Relaxed structures from a DFT study of the reaction Si-O + CH3OH → Si-OCH3 + H-O of one molecule with one Si-O bond in phosphosilicate glass with one P to eight Si (modelled as Si32P4O74)

They can include metastable forms, forms that only their symmetry keeps from distorting, and reference structures, such as a clean host or a free molecule. Many lattices were held, and may come from another functional. Learned potentials proposed many of the starting structures, and made any amorphous part.

A cell of the film with the gas or its products, at a minimum along the reaction's path (1 C, 4 H, 75 O, 4 P and 32 Si atoms), relaxed in r2SCAN+rVV10:
116
Lattice="11.4814 -0.0971 -0.2241 -0.0976 11.6864 0.1578 -0.2229 0.1594 11.5289" pbc="T T T"
O 10.452 3.447 -0.085
Si 5.24 1.038 0.01
Si 3.527 8.143 0.075
O 9.119 8.391 0.07
O 7.858 3.553 0.318
Si 11.33 2.228 0.469
Si 9.252 4.357 0.516
O 10.316 0.959 0.682
P 5.868 6.827 1.024
O 4.314 7.026 0.975
O 3.117 9.348 1.036
O 8.441 10.857 1.007
O 2.293 0.12 1.081
O 1.561 4.945 1.287
O 0.418 8.193 1.337
O 6.625 8.032 1.406
O 5.511 1.069 1.605
O 10.757 10.406 1.595
P 9.662 11.502 1.774
O 9.555 4.712 2.042
O 6.079 5.646 1.979
O 0.524 2.748 2.126
Si 2.707 10.509 2.06
P 1.548 3.943 2.34
Si 0.132 9.289 2.481
O 2.901 3.191 2.561
O 9.443 0.239 2.969
Si 5.103 0.396 3.021
H 7.134 7.466 2.973
O 1.515 9.949 2.994
O 3.965 10.864 2.979
O 5.43 3.776 3.257
O 10.817 8.539 3.459
Si 9.297 4.823 3.629
Si 6.257 5.182 3.623
Si 4.077 3.075 3.71
O 1.117 4.494 3.746
H 4.8 7.716 3.745
O 6.819 7.102 3.841
H 6.019 9.005 3.803
O 7.743 4.624 3.92
O 6.278 11.412 3.898
O 4.375 1.506 3.951
O 9.746 6.278 4.148
C 5.743 8.032 4.201
O 10.206 3.695 4.348
Si 10.672 7.477 4.658
Si 0.297 3.715 4.931
O 0.837 2.189 5.007
O 3.482 3.829 5.015
O 5.478 5.509 5.045
O 8.031 9.905 5.247
O 3.104 6.537 5.277
H 5.651 8.035 5.283
Si 7.052 11.191 5.277
O 0.589 6.985 5.389
O 7.83 0.889 5.536
Si 4.012 5.236 5.646
O 10.034 8.285 5.889
O 10.386 0.921 6.02
O 2.073 8.98 5.987
Si 1.981 7.361 6.108
Si 0.497 1.252 6.295
O 1.176 11.534 6.318
O 0.534 4.399 6.384
Si 8.679 8.964 6.4
O 6.008 10.871 6.501
Si 8.946 1.397 6.562
O 8.771 2.98 6.778
O 7.666 7.768 6.819
O 3.622 10.947 6.842
Si 2.103 10.33 6.855
O 3.919 5.02 7.243
O 4.8 8.729 7.25
P 4.903 10.184 7.324
O 0.87 2.142 7.628
O 8.552 5.395 7.728
O 2.08 6.868 7.662
O 9.058 9.861 7.679
Si 0.571 3.734 7.884
O 8.785 0.7 8.028
Si 9.018 3.892 8.092
Si 7.712 6.74 8.06
Si 2.857 5.6 8.335
O 10.618 3.848 8.402
O 1.706 9.955 8.376
O 6.221 6.355 8.528
O 11.081 11.324 8.625
O 1.754 4.465 8.715
Si 9.482 11.063 8.655
O 5.159 10.735 8.766
O 8.131 3.295 9.319
O 8.465 7.528 9.251
Si 0.913 10.767 9.523
O 3.807 5.968 9.607
Si 5.402 5.756 9.771
O 2.014 0.2 9.944
O 5.746 4.201 9.98
O 9.135 10.729 10.173
O 10.861 7.298 10.32
Si 5.247 10.167 10.293
Si 6.964 3.247 10.445
O 4.294 8.875 10.46
Si 9.27 7.307 10.617
O 6.765 9.798 10.618
O 6.261 1.811 10.709
O 0.471 9.785 10.712
O 1.969 7.653 10.991
O 5.982 6.507 11.114
Si 2.141 1.153 11.241
O 3.583 1.906 11.197
O 0.845 2.13 11.226
O 8.877 5.881 11.219
Si 0.505 8.268 11.281
Si 8.219 9.981 11.255
O 4.753 11.331 11.275

A cell of the film with the gas or its products, at a minimum along the reaction's path (1 C, 4 H, 75 O, 4 P and 32 Si atoms), relaxed in r2SCAN+rVV10:
116
Lattice="11.4814 -0.0971 -0.2241 -0.0976 11.6864 0.1578 -0.2229 0.1594 11.5289" pbc="T T T"
Si 5.215 1.114 -0.029
O 8.942 8.369 -0.018
O 10.465 3.476 0.083
Si 3.534 8.213 0.109
O 7.875 3.539 0.335
Si 11.348 2.231 0.546
Si 9.228 4.373 0.626
O 10.357 0.941 0.728
P 6.027 7.264 0.682
O 4.464 7.059 0.829
O 8.38 10.915 0.885
O 2.203 0.073 0.987
O 6.403 8.635 1.058
O 3.199 9.337 1.203
O 0.35 8.269 1.332
O 1.55 4.971 1.359
O 6.75 6.138 1.438
O 5.592 1.09 1.544
O 10.595 10.376 1.728
P 9.544 11.521 1.758
Si 2.669 10.572 2.084
O 0.636 2.713 2.179
O 9.381 4.65 2.194
P 1.604 3.953 2.393
H 6.862 6.421 2.411
Si 0.085 9.311 2.526
O 3.01 3.273 2.583
O 9.208 0.309 2.903
Si 5.172 0.481 2.985
O 1.457 10.022 3.003
O 3.835 11.139 3.024
O 5.39 4.28 3.333
O 10.871 8.447 3.5
H 4.758 7.54 3.583
H 6.165 8.636 3.59
Si 4.188 3.253 3.718
O 1.206 4.466 3.822
Si 9.319 4.73 3.796
O 6.647 6.66 3.843
O 4.728 1.75 3.895
O 6.252 11.332 3.858
C 5.718 7.762 4.06
O 7.824 4.426 4.324
Si 6.382 5.117 4.328
O 9.757 6.205 4.264
O 10.319 3.631 4.418
Si 10.732 7.4 4.706
Si 0.405 3.69 5.02
O 0.948 2.169 5.1
O 3.549 3.799 5.098
H 5.582 7.903 5.134
O 8.092 9.844 5.173
Si 7.08 11.109 5.211
O 0.664 6.883 5.386
O 7.854 0.801 5.501
O 3.239 6.451 5.503
O 5.628 5.213 5.753
O 10.106 8.237 5.929
O 10.406 0.928 6
Si 4.02 5.092 5.961
O 2.051 8.901 6.019
Si 2.009 7.285 6.186
O 1.171 11.497 6.343
Si 0.517 1.226 6.359
Si 8.718 8.922 6.359
Si 8.943 1.331 6.544
O 0.605 4.373 6.483
O 6.064 10.764 6.457
O 3.648 10.88 6.63
O 7.674 7.741 6.734
O 8.688 2.899 6.761
Si 2.129 10.292 6.822
P 4.896 10.155 7.249
O 4.796 8.695 7.267
O 3.68 4.769 7.487
O 8.528 5.351 7.524
O 0.84 2.115 7.714
O 9.042 9.816 7.653
O 1.993 6.822 7.751
Si 7.686 6.669 7.939
O 8.819 0.645 8.018
Si 0.514 3.702 7.985
Si 8.931 3.871 8.025
O 6.172 6.256 8.323
O 10.514 3.794 8.396
O 1.831 9.981 8.379
Si 2.708 5.572 8.515
O 11.116 11.241 8.542
Si 9.515 10.999 8.632
O 5.009 10.813 8.66
O 1.57 4.488 8.944
O 8.452 7.348 9.188
O 8.002 3.421 9.275
Si 0.977 10.791 9.485
O 3.767 6.084 9.637
Si 5.384 5.94 9.688
O 2.006 0.305 9.864
O 5.736 4.46 10.197
Si 5.186 10.266 10.193
O 9.225 10.653 10.157
O 10.826 7.426 10.292
O 6.761 9.983 10.324
O 4.162 9.037 10.425
Si 6.906 3.385 10.468
O 6.157 1.963 10.627
Si 9.235 7.293 10.587
O 6.045 7.032 10.72
O 0.574 9.853 10.722
O 1.956 7.69 11.097
Si 2.1 1.187 11.212
O 0.808 2.169 11.229
Si 8.136 10.001 11.159
O 4.735 11.43 11.192
O 3.528 1.962 11.258
O 8.971 5.897 11.317
Si 0.49 8.34 11.292

A cell of the film after the reaction (1 C, 4 H, 75 O, 4 P and 32 Si atoms), relaxed in r2SCAN+rVV10:
116
Lattice="11.4814 -0.0971 -0.2241 -0.0976 11.6864 0.1578 -0.2229 0.1594 11.5289" pbc="T T T"
O 10.553 3.488 -0.012
Si 3.622 8.177 0.053
O 7.966 3.41 0.206
Si 11.418 2.233 0.468
Si 9.266 4.318 0.531
O 10.408 0.964 0.687
P 6.064 6.943 0.697
O 4.486 7.004 0.805
O 2.299 0.064 0.939
O 8.52 10.852 0.928
O 3.332 9.343 1.118
O 6.453 5.533 1.211
O 6.729 8.119 1.24
O 1.653 4.977 1.3
O 0.464 8.228 1.318
O 5.677 1.065 1.389
O 10.801 10.411 1.64
P 9.699 11.504 1.745
H 5.868 5.05 1.842
Si 2.796 10.562 2.019
O 0.717 2.717 2.093
O 9.411 4.585 2.099
P 1.687 3.948 2.323
O 3.095 3.258 2.508
Si 0.223 9.31 2.483
O 9.412 0.26 2.917
Si 5.303 0.49 2.856
O 3.962 11.149 2.947
O 1.614 9.985 2.957
O 5.435 4.352 3.243
H 4.742 7.686 3.521
O 10.974 8.526 3.484
H 6.173 8.734 3.513
Si 4.278 3.256 3.636
Si 9.366 4.772 3.692
O 6.604 6.758 3.729
O 6.403 11.351 3.704
O 4.891 1.779 3.757
O 1.287 4.441 3.756
C 5.719 7.865 3.984
O 9.844 6.253 4.096
O 7.868 4.527 4.238
Si 6.44 5.254 4.239
O 10.366 3.682 4.344
Si 10.801 7.421 4.635
Si 0.448 3.679 4.94
O 0.957 2.143 5.015
O 3.648 3.764 5.027
H 5.593 8.001 5.06
O 8.177 9.834 5.102
Si 7.142 11.077 5.1
O 0.718 6.879 5.326
O 3.283 6.417 5.423
O 7.869 0.771 5.452
O 5.69 5.225 5.673
O 10.444 0.879 5.932
Si 4.091 5.077 5.885
O 10.157 8.209 5.883
O 2.125 8.884 5.969
Si 2.073 7.264 6.123
O 6.041 10.672 6.25
Si 0.556 1.195 6.281
Si 8.776 8.916 6.302
O 1.229 11.472 6.295
O 0.685 4.35 6.402
Si 8.984 1.318 6.458
O 8.764 2.898 6.637
O 7.726 7.746 6.692
O 3.683 10.864 6.73
Si 2.163 10.258 6.807
O 4.804 8.619 7.164
P 4.965 10.071 7.17
O 3.752 4.741 7.408
O 8.603 5.351 7.444
O 0.89 2.086 7.631
O 9.076 9.82 7.599
O 2.061 6.789 7.684
O 8.845 0.664 7.943
Si 0.582 3.676 7.9
Si 9.003 3.86 7.91
Si 7.761 6.663 7.886
O 10.58 3.78 8.299
O 6.25 6.242 8.266
O 1.79 9.904 8.338
Si 2.776 5.533 8.44
O 11.129 11.243 8.515
O 5.302 10.664 8.578
Si 9.526 11.018 8.573
O 1.64 4.447 8.866
O 8.077 3.379 9.148
O 8.54 7.335 9.136
Si 0.964 10.733 9.45
Si 5.452 5.875 9.611
O 3.834 6.025 9.571
O 2.031 0.22 9.825
O 5.805 4.378 10.069
Si 5.287 10.188 10.141
O 9.189 10.722 10.098
Si 6.983 3.31 10.334
O 10.919 7.273 10.306
O 4.263 8.964 10.361
O 6.22 1.89 10.464
Si 9.311 7.243 10.543
O 6.798 9.864 10.532
O 6.087 6.936 10.686
O 0.526 9.783 10.668
O 2.032 7.69 11.035
O 4.748 11.397 11.041
Si 2.158 1.147 11.138
O 3.582 1.933 11.132
O 0.87 2.133 11.153
Si 8.256 9.976 11.174
Si 5.046 1.235 11.349
O 8.922 5.865 11.264
Si 0.546 8.274 11.265
O 8.923 8.532 11.45

A cell of the film with the gas or its products, at a minimum along the reaction's path (1 C, 4 H, 75 O, 4 P and 32 Si atoms), relaxed in r2SCAN+rVV10:
116
Lattice="12.0731 -0.0934 -0.0073 -0.094 11.4388 0.0469 -0.0072 0.0464 11.8446" pbc="T T T"
O 3.016 1.143 0.097
O 0.367 0.766 0.157
Si 4.078 6.054 0.177
O 5.546 1.683 0.333
O 9.935 11.107 0.436
Si 7.118 1.43 0.479
O 1.346 3.166 0.451
O 7.553 4.912 0.501
Si 8.586 10.238 0.485
Si 1.417 4.753 0.624
O 7.324 11.258 0.589
Si 1.607 1.591 0.708
O 4.144 9.985 0.669
O 9.927 2.833 0.806
P 6.927 6.182 0.832
O 2.958 5.168 0.929
O 5.391 6.103 1.168
O 7.588 2.197 1.834
O 8.63 9.291 1.8
O 0.455 5.121 1.891
O 7.564 6.869 2.102
O 6.078 8.943 2.124
Si 9.091 2.684 2.197
Si 4.675 9.712 2.153
O 1.643 1.246 2.282
O 0.451 7.653 2.256
Si 7.52 8.44 2.599
H 3.634 3.494 2.718
P 0.3 6.35 2.883
O 3.624 8.77 2.949
O 4.872 11.11 2.979
O 9.662 1.512 3.139
O 9.205 4.048 3.067
H 1.997 3.852 3.37
O 11.63 -0.066 3.543
Si 1.129 0.366 3.52
O 10.95 5.989 3.499
C 3.057 3.789 3.593
O 1.775 10.407 3.721
O 3.487 5.119 3.996
O 1.277 5.975 4.021
Si 10.274 0.494 4.205
Si 10.172 4.724 4.168
H 4.434 5.152 4.206
O 7.744 8.597 4.194
Si 2.807 9.306 4.255
H 3.22 3.103 4.415
O 9.153 10.754 4.62
Si 5.024 11.13 4.598
O 1.522 1.353 4.742
O 11.272 3.659 4.742
O 4.754 1.216 5.045
Si 2.569 6.491 4.97
O 2.079 8.089 4.994
O 6.532 10.798 5.03
O 4.205 6.942 5.201
Si 7.894 9.918 5.159
O 3.918 10.098 5.188
O 9.293 5.22 5.445
O 10.628 1.257 5.596
Si 11.187 2.698 6.062
O 5.081 3.394 6.142
Si 1.651 1.525 6.313
P 4.653 1.915 6.44
O 2.17 5.733 6.372
O 6.088 5.736 6.539
Si 5.046 6.981 6.568
O 3.125 2.075 6.704
O 8.083 9.555 6.737
O 0.55 2.589 6.796
O 7.611 3.65 6.799
O 5.893 8.313 6.765
O 1.475 0.023 6.939
Si 9.009 4.462 6.858
O 10.191 3.389 7.121
Si 6.146 4.231 7.096
O 5.415 1.31 7.522
O 4.036 6.845 7.83
Si 6.91 9.07 7.761
Si 2.697 5.925 7.886
O 3.465 10.708 8.043
O 8.93 5.478 8.105
O 6.107 10.289 8.447
P 1.978 11.061 8.376
O 5.734 4.175 8.65
O 3.123 4.512 8.554
O 1.266 9.707 8.697
O 1.629 6.642 8.835
O 7.444 8.108 8.952
Si 4.693 10.581 9.145
O 11.269 5.681 9.216
O 1.911 0.661 9.349
Si 4.382 4.245 9.546
Si 9.705 5.468 9.53
Si 0.45 6.491 9.913
O 4.252 9.275 10.016
O 4.825 0.371 10.108
Si 0.628 9.478 10.216
O 4.102 2.889 10.317
O 9.543 4.051 10.267
O 0.032 7.993 10.334
O 11.498 10.446 10.337
O 10.483 1.552 10.431
O 9.176 6.747 10.376
Si 8.038 7.886 10.437
O 4.519 5.456 10.616
O 8.499 9.32 11.018
Si 4.341 1.52 11.114
O 7.967 2.075 11.075
Si 9.478 2.672 11.085
Si 11.137 0.271 11.195
O 0.922 5.594 11.165
O 1.878 9.614 11.238
Si 3.415 9.121 11.389
O 6.926 7.318 11.525
O 3.471 7.568 11.807

A cell of the film with the gas or its products, at a minimum along the reaction's path (1 C, 4 H, 75 O, 4 P and 32 Si atoms), relaxed in r2SCAN+rVV10:
116
Lattice="12.0731 -0.0934 -0.0073 -0.094 11.4388 0.0469 -0.0072 0.0464 11.8446" pbc="T T T"
O 0.388 0.781 0.038
O 3.011 1.154 0.071
Si 4.083 6.096 0.112
O 5.569 1.67 0.306
O 1.296 3.197 0.322
O 9.963 11.091 0.343
Si 7.148 1.471 0.444
Si 8.594 10.253 0.399
O 7.567 4.919 0.458
O 7.364 11.302 0.536
Si 1.591 1.638 0.64
Si 1.397 4.737 0.719
O 4.008 10.027 0.744
O 9.968 2.825 0.766
O 2.926 5.217 0.774
P 6.923 6.184 0.773
O 5.391 6.11 1.106
O 8.621 9.3 1.715
O 7.631 2.234 1.806
O 7.552 6.891 2.036
O 6.057 8.976 2.013
O 1.509 1.327 2.211
Si 9.147 2.703 2.167
O 3.951 3.093 2.17
O 0.737 4.913 2.213
Si 4.657 9.732 2.171
H 4.427 2.264 2.32
O 0.76 7.482 2.387
Si 7.494 8.464 2.508
O 4.893 11.155 2.95
O 9.357 4.083 3.006
H 3.837 4.942 3.01
O 9.678 1.529 3.137
P 0.559 6.214 3.069
O 3.698 8.793 3.099
C 4.108 3.93 3.31
Si 1.1 0.429 3.456
O 1.807 10.486 3.558
O 11.529 11.357 3.61
H 5.144 3.94 3.665
O 11.199 5.934 3.677
H 3.444 3.621 4.13
O 7.682 8.624 4.106
Si 10.257 0.482 4.199
Si 10.288 4.673 4.186
O 1.57 5.947 4.255
Si 2.801 9.469 4.279
O 9.128 10.736 4.568
Si 5.038 11.242 4.566
O 1.535 1.38 4.69
O 11.318 3.558 4.775
O 4.82 1.355 4.944
O 6.522 10.839 5.005
Si 7.857 9.917 5.099
O 2.011 8.388 5.183
O 3.872 10.307 5.203
O 9.362 5.175 5.422
O 3.967 6.712 5.379
Si 2.334 6.816 5.397
O 10.58 1.198 5.622
Si 11.188 2.614 6.1
O 5.091 3.437 6.202
Si 1.681 1.49 6.265
P 4.669 1.953 6.388
O 3.139 2.077 6.645
O 6.056 5.782 6.657
Si 4.958 6.958 6.656
O 5.774 8.333 6.698
O 8.024 9.501 6.664
O 0.547 2.48 6.827
O 7.631 3.705 6.803
Si 9.06 4.457 6.849
O 1.811 6.2 6.805
O 1.45 11.393 6.883
O 10.201 3.346 7.14
Si 6.165 4.253 7.136
O 5.412 1.248 7.423
Si 6.846 9.048 7.696
O 4.008 6.962 7.975
O 3.482 10.637 8.027
O 9.041 5.514 8.058
Si 2.665 6.071 8.184
P 1.993 11.007 8.3
O 6.107 10.281 8.425
O 3.175 4.566 8.506
O 1.261 9.658 8.631
O 5.781 4.128 8.693
O 7.391 8.07 8.875
Si 4.706 10.611 9.138
O 1.902 0.625 9.25
O 11.355 5.724 9.264
O 1.814 6.608 9.425
Si 4.408 4.267 9.541
Si 9.769 5.51 9.504
O 4.817 0.45 10.043
O 4.299 9.347 10.08
O 9.574 4.1 10.245
Si 0.391 6.542 10.184
Si 0.602 9.517 10.157
O 11.492 10.511 10.196
O 4.078 2.946 10.346
O 9.193 6.793 10.311
O 10.469 1.588 10.361
Si 8.015 7.894 10.36
O -0.068 8.074 10.385
O 4.553 5.529 10.545
O 8.455 9.344 10.927
O 7.974 2.142 11.04
Si 9.495 2.712 11.044
Si 11.143 0.305 11.1
Si 4.34 1.558 11.105
O 1.855 9.639 11.175
Si 3.388 9.168 11.398
O 6.926 7.311 11.456
O 0.545 5.713 11.552
O 3.49 7.623 11.813

A cell of the film with the gas or its products, at a minimum along the reaction's path (1 C, 4 H, 75 O, 4 P and 32 Si atoms), relaxed in r2SCAN+rVV10:
116
Lattice="12.0731 -0.0934 -0.0073 -0.094 11.4388 0.0469 -0.0072 0.0464 11.8446" pbc="T T T"
O 2.977 1.148 0.018
O 0.327 0.851 0.209
O 5.515 1.672 0.196
Si 4.109 6.032 0.153
Si 7.069 1.34 0.352
O 7.282 11.167 0.398
O 7.617 4.868 0.506
Si 8.596 10.208 0.472
O 9.919 11.121 0.481
O 4.205 9.954 0.635
O 1.383 3.159 0.738
Si 1.634 1.553 0.773
O 9.84 2.808 0.827
Si 1.484 4.758 0.77
P 6.996 6.147 0.813
O 3.043 5.146 0.98
O 5.452 6.085 1.092
O 7.513 1.98 1.775
O 8.577 9.319 1.823
O 0.586 5.223 2.061
O 7.606 6.84 2.09
O 11.984 7.59 2.058
Si 4.685 9.677 2.135
Si 8.98 2.506 2.182
O 6.054 8.856 2.165
O 1.806 0.948 2.254
Si 7.518 8.399 2.62
P 11.931 6.327 2.77
O 3.567 8.783 2.904
O 9.648 1.327 3.047
O 4.913 11.074 2.952
O 10.498 5.781 3.079
O 8.908 3.776 3.182
H 3.715 3.909 3.315
Si 1.207 0.238 3.551
H 1.95 3.883 3.608
O 11.604 11.319 3.561
C 2.919 4.202 4
O 1.75 10.264 3.969
Si 9.954 4.604 4.075
O 2.963 5.64 4.136
Si 10.329 0.416 4.164
O 0.438 6.401 4.237
O 7.793 8.552 4.207
H 4.471 6.543 4.284
Si 2.926 9.239 4.321
O 11.201 3.675 4.604
Si 5.122 11.108 4.564
O 1.617 1.325 4.679
O 9.272 10.655 4.664
O 5.031 7.172 4.778
O 4.809 1.183 5.007
H 3.085 3.75 4.976
Si 1.858 6.456 5.013
O 6.64 10.804 4.974
O 2.317 7.992 5.132
Si 7.965 9.874 5.162
O 4.064 10.039 5.186
O 9.23 5.183 5.409
O 10.683 1.266 5.504
Si 11.232 2.718 5.939
O 5.183 3.319 6.171
Si 1.707 1.522 6.25
P 4.714 1.851 6.417
Si 5.224 6.954 6.361
O 1.653 5.77 6.471
O 0.62 2.64 6.637
O 6.172 5.671 6.611
O 3.185 2.034 6.679
O 8.119 9.538 6.747
O 1.473 0.038 6.912
O 7.693 3.599 6.92
Si 9.069 4.446 6.858
O 5.94 8.26 6.903
O 10.282 3.395 7.045
Si 6.211 4.167 7.145
O 3.876 6.797 7.254
O 5.444 1.185 7.486
Si 2.622 5.932 7.776
Si 6.984 9.052 7.809
O 3.449 10.643 8.005
O 9.096 5.487 8.084
P 1.976 11.053 8.347
O 3.192 4.536 8.368
O 6.156 10.264 8.482
O 5.759 4.107 8.689
O 1.227 9.72 8.687
O 1.818 6.633 8.983
O 7.584 8.105 8.973
Si 4.699 10.54 9.095
O 1.933 0.661 9.314
O 11.426 5.62 9.258
Si 4.35 4.234 9.476
Si 9.843 5.433 9.524
O 4.762 0.345 10.036
Si 0.569 6.464 9.999
O 4.279 9.225 9.974
O 3.988 2.88 10.217
Si 0.656 9.474 10.234
O 9.606 4.023 10.254
O 10.467 1.525 10.447
O 9.315 6.705 10.376
Si 8.177 7.84 10.445
O 0.105 7.969 10.364
O 11.534 10.437 10.42
O 4.449 5.441 10.555
Si 4.28 1.515 11.012
O 7.948 2.069 11.013
O 8.662 9.252 11.042
Si 9.461 2.655 11.083
Si 11.133 0.273 11.245
O 1.933 9.621 11.22
O 0.962 5.566 11.291
Si 3.46 9.096 11.359
O 7.038 7.274 11.499
O 3.487 7.546 11.803

A cell of the film after the reaction (1 C, 4 H, 75 O, 4 P and 32 Si atoms), relaxed in r2SCAN+rVV10:
116
Lattice="12.0731 -0.0934 -0.0073 -0.094 11.4388 0.0469 -0.0072 0.0464 11.8446" pbc="T T T"
O 2.986 1.159 0.024
Si 4.107 6.021 0.145
O 0.341 0.814 0.244
O 5.522 1.685 0.184
Si 7.072 1.348 0.361
O 7.28 11.174 0.419
O 7.628 4.866 0.507
Si 8.59 10.207 0.482
O 9.917 11.114 0.495
O 4.218 9.952 0.629
O 1.367 3.152 0.725
Si 1.478 4.751 0.749
Si 1.642 1.55 0.782
P 6.995 6.139 0.815
O 9.842 2.806 0.863
O 3.037 5.133 0.964
O 5.45 6.061 1.085
O 7.497 1.999 1.785
O 8.567 9.308 1.827
O 0.574 5.224 2.032
O 11.955 7.586 2.035
O 7.594 6.831 2.098
Si 4.684 9.681 2.135
Si 8.965 2.507 2.208
O 6.044 8.846 2.181
O 1.83 0.967 2.271
Si 7.51 8.39 2.628
P 11.92 6.323 2.749
O 3.547 8.803 2.893
O 4.92 11.077 2.951
O 9.608 1.316 3.075
O 10.493 5.77 3.075
O 8.897 3.774 3.213
H 3.751 3.92 3.297
O 11.603 11.346 3.547
Si 1.207 0.256 3.559
H 1.98 3.887 3.556
C 2.94 4.21 3.966
O 1.742 10.279 3.988
Si 9.954 4.607 4.089
O 2.975 5.649 4.103
Si 10.327 0.414 4.175
O 0.445 6.4 4.208
O 7.796 8.544 4.213
H 4.477 6.564 4.265
Si 2.919 9.247 4.32
O 11.201 3.675 4.615
Si 5.127 11.105 4.564
O 1.603 1.341 4.692
O 9.289 10.639 4.681
O 5.026 7.198 4.768
H 3.089 3.757 4.945
O 4.81 1.177 5.011
Si 1.864 6.452 4.985
O 6.647 10.8 4.972
O 2.312 7.99 5.12
Si 7.97 9.867 5.167
O 4.068 10.036 5.182
O 9.245 5.198 5.426
O 10.689 1.263 5.514
Si 11.231 2.719 5.951
O 5.178 3.321 6.157
Si 1.704 1.533 6.263
Si 5.222 6.958 6.348
P 4.714 1.854 6.417
O 1.661 5.75 6.436
O 6.175 5.675 6.575
O 3.185 2.039 6.68
O 0.616 2.649 6.656
O 8.116 9.53 6.752
O 1.471 0.05 6.927
O 7.687 3.601 6.897
Si 9.065 4.446 6.865
O 5.93 8.258 6.913
O 10.274 3.39 7.055
Si 6.208 4.175 7.123
O 3.875 6.782 7.237
O 5.445 1.198 7.491
Si 2.615 5.92 7.75
Si 6.98 9.048 7.815
O 3.449 10.65 8.009
O 9.072 5.467 8.108
O 3.179 4.528 8.357
P 1.977 11.062 8.358
O 6.156 10.264 8.484
O 5.754 4.128 8.666
O 1.229 9.729 8.697
O 1.804 6.63 8.947
O 7.58 8.101 8.979
Si 4.698 10.536 9.098
O 11.415 5.628 9.245
O 1.941 0.667 9.329
Si 4.345 4.234 9.459
Si 9.838 5.43 9.539
O 4.764 0.336 10.044
Si 0.568 6.461 9.978
O 4.276 9.217 9.97
O 3.997 2.874 10.196
Si 0.661 9.472 10.242
O 9.628 4.026 10.288
O 9.314 6.708 10.386
O 0.115 7.964 10.361
O 11.535 10.431 10.436
O 10.494 1.532 10.483
O 4.441 5.44 10.541
Si 8.173 7.841 10.452
Si 4.285 1.518 11.007
O 7.969 2.065 11.03
O 8.649 9.257 11.046
Si 9.479 2.656 11.114
O 1.937 9.615 11.229
Si 11.141 0.263 11.271
O 0.969 5.553 11.26
Si 3.465 9.091 11.361
O 7.035 7.272 11.507
O 3.493 7.541 11.806

A cell of the film with the gas or its products, at a minimum along the reaction's path (1 C, 4 H, 75 O, 4 P and 32 Si atoms), relaxed in r2SCAN+rVV10:
116
Lattice="12.1253 0.0608 -0.2685 0.059 11.2453 0.1404 -0.2671 0.1407 11.6367" pbc="T T T"
Si 11.079 7.175 -0.021
O 11.215 3.553 0.062
O 5.075 8.796 0.337
Si 9.15 9.64 0.295
O 3.108 10.483 0.311
Si 6.486 8.01 0.354
O 7.214 2.016 0.516
O 5.508 0.082 0.693
O 7.692 9.045 0.661
Si 3.558 3.087 0.794
Si 4.504 10.136 1.024
O 0.836 0.348 1.127
O 6.372 6.845 1.45
O 11.121 6.721 1.544
O 9.766 10.309 1.614
O 2.785 1.993 1.692
H 0.227 9.344 1.731
O 4.38 4.032 1.815
H 1.352 7.939 1.807
Si 7.667 2.262 2.066
H 1.924 9.562 2.187
Si 1.536 1.182 2.319
O 8.581 3.593 2.261
C 1.075 8.891 2.252
O 1.828 6.1 2.506
O 4.354 9.908 2.603
O 8.566 1.078 2.681
O 6.298 2.548 2.92
O 0.397 2.103 2.968
Si 6.058 6.739 3.03
P 10.644 6.821 3.014
Si 5.291 3.807 3.12
Si 9.301 10.865 3.058
O 9.527 5.781 3.21
O 6.102 5.178 3.396
O 2.129 0.221 3.454
O 4.662 7.457 3.495
O 10.25 8.154 3.453
H 11.928 8.823 3.461
Si 9.284 4.199 3.574
O 0.772 8.728 3.637
O 8.113 10.018 3.719
P 1.262 5.778 3.795
O 11.868 6.237 3.824
O 7.258 7.491 3.8
O 10.732 3.591 3.896
Si 4.458 9.021 3.948
O 10.622 10.886 4
O 1.22 4.263 4.106
Si 0.13 3.053 4.218
O 4.37 3.566 4.431
Si 7.33 8.919 4.561
O 3.16 9.35 4.847
O 5.798 9.428 4.776
O 8.362 4.025 4.885
O 2.029 6.402 5.027
Si 2.291 10.721 5.015
Si 11.329 10.676 5.441
O 0.455 2.351 5.623
O 0.822 10.582 5.668
O 3.117 0.431 5.848
Si 4.591 3.926 5.991
O 8.061 8.661 5.961
O 10.789 0.713 6.173
O 10.866 9.353 6.25
O 6.104 4.406 6.26
Si 7.715 4.508 6.292
O 3.634 5.179 6.443
P 2.198 5.798 6.495
O 8.21 6.023 6.532
Si 11.708 1.955 6.633
O 4.188 2.646 6.849
O 1.107 4.929 6.906
Si 3.907 1.074 7.076
Si 8.152 7.529 7.1
O 10.728 3.117 7.162
O 2.383 7.091 7.347
O 5.306 0.336 7.369
O 8.192 3.548 7.515
Si 10.595 9.036 7.81
O 9.482 7.869 7.948
O 6.832 7.663 7.99
O 0.535 1.404 8.092
Si 9.545 3.08 8.257
O 7.712 11.128 8.402
O 3.064 0.939 8.45
O 11.921 8.504 8.549
O 10.189 10.378 8.605
Si 6.166 11.185 8.847
Si 2.881 7.184 8.92
O 4.444 7.432 8.86
O 9.438 1.645 8.981
Si 1.798 1.746 9.018
O 2.07 3.328 9.078
Si 5.861 8.102 9.168
Si 9.075 11.337 9.235
O 5.712 9.707 9.326
O 9.901 4.17 9.403
O 2.518 5.807 9.641
O 2.179 8.388 9.72
O 5.933 1.026 9.909
Si 1.728 4.502 10.121
O 0.118 4.805 10.115
Si 0.649 8.651 10.162
O 1.51 1.281 10.52
P 10.866 4.582 10.55
O 6.455 7.49 10.542
O 10.269 6.01 10.829
O 0.52 10.127 10.79
O 8.809 10.901 10.773
O 0.144 7.594 11.291
Si 5.633 1.501 11.431
O 4.37 2.524 11.428
O 9.818 8.553 11.413
O 2.242 4.109 11.592
Si 1.392 11.229 11.58
